Formula  Case  Method  Remark  Result
slab model of the orthorhombic Pca21 HfO₂ (111) surface (free-standing, 5 cation layers)  polar axis c, with 1 H2O taken up on each face per 45 Å² cell  r²SCAN+rVV10  not checked against measurements; sensitive to the arrangement of H; the k-mesh can miss a band edge  ionisation energy (polarization's positive face) 5.23 eV; ionisation energy (polarization's negative face) 7.28 eV; electron affinity (polarization's positive face) 1.87 eV; electron affinity (polarization's negative face) 3.92 eV; calculated band gap (counting any surface states) 3.36 eV
slab model of the orthorhombic Pca21 ZrO₂ (011) surface (free-standing, 8 cation layers)  polar axis c, with 5 H2O taken up on each face per 38 Å² cell  r²SCAN+rVV10  the same calculation in HSE06 missed its lab check; some molecules are loosely bound and turn easily; sensitive to the arrangement of H; the k-mesh can miss a band edge  ionisation energy (from the bulk band edge, polarization's positive face) 5.24 eV; ionisation energy (from the bulk band edge, polarization's negative face) 7.31 eV
a free-standing (011) film of 8 cation layers cut from polar orthorhombic (Pca21) Hf0.5Zr0.5O2  polar axis c, Hf and Zr in alternate planes, in-plane lattice relaxed, with areas as cut, with 1 × (OH⁻ added on the positive face and H⁺ added on the negative face) per 37 Å² cell  r²SCAN+rVV10  the same calculation in HSE06 missed its lab check; sensitive to the arrangement of H; the k-mesh can miss a band edge  ionisation energy (from the bulk band edge, polarization's positive face) 7.31 eV; ionisation energy (from the bulk band edge, polarization's negative face) 6.31 eV